Computed values

formula; system; method; remark; result
H2 adsorbed on Si-terminated IrSi(011) (axes b < a < c) carrying 15.3 preadsorbed Si per nm²; supercell area of 1.57 nm²; rev-vdW-DF2; "a stray imaginary mode, so a lower structure may lie near; the layer is metastable"; r(H–H) within the adsorbate 0.75 angstrom
(101) face of alpha-cristobalite SiO2 carrying 4.9 hydroxyls per square nanometre as single silanols; "O atom (in C4H10AlO3; bonded to O and C) of the adsorbed product of the step O-AlEt2* + O3 → O-AlEt(OOOEt)* (earlier: AlEt3 monomer binds at O-H and loses Et as C2H6), surface concentration Γ = 0.61 nm⁻²"; HSE06 ΔSCF on r2SCAN+rVV10 geometries; "not checked against measurements; the product may have lower forms"; O 1s core-level shift (CLS) from O bonded to O in the free O3 molecule -2.91 eV
amorphous indium zinc oxide with an atomic In:Zn ratio of 2:1; "O atom (neighbours Zn at 1.93 Å (which has 4 O), Zn at 2.07 Å (3 O), In at 2.16 Å (6 O), In at 2.41 Å (6 O); 3.54 Å from the defect) at an O vacancy (charge 0; the missing O was bonded to 1 In and 2 Zn; nearest metals Zn at 1.7 Å, In at 1.8 Å, Zn at 2.4 Å, In at 3.5 Å and In at 3.5 Å)"; r2SCAN with a full core hole; "such values missed their lab check; a learned potential made the glass; includes a lasting rearrangement of the glass"; "O K-edge absorption onset shift relative to the same atom without the defect 0.53 eV; shift in the center of gravity of the O K-edge absorption relative to the same atom without the defect 0.02 eV"
gas-phase ligand-exchange reaction CuI + Al(CH3)2Cl → CuCl + Al(CH3)2I; -; CCSD(T)//ωB97X-D3(BJ); not checked against measurements; molar reaction enthalpy Δ_rH at T = 298 K 53.2 kJ mol⁻¹